When an O atom (in C2H5O3Zn; bonded to H and O; accepting an H bond from O, donating an H bond to O) of the adsorbed product of the step O-ZnEt* + O3 → O-Zn(CH2CH2-OOOH)* (earlier: ZnEt2 binds at O-H and loses Et as C2H6) on hydroxylated wurtzite ZnO(0001) surface with 5.6 OH per nm² in bridge sites (θ = 0.92 nm⁻²) is calculated with r2SCAN ΔSCF on r2SCAN+rVV10 geometries (remark: its lab check passed, but had no case like this; the slab has an unscreened polarization field; the product may have lower forms; less sure, as electrons probably drifted into a level that the hole pulls down), the final-state (screening) part of the O 1s shift (relative to the substrate's own line) is 0.90 eV.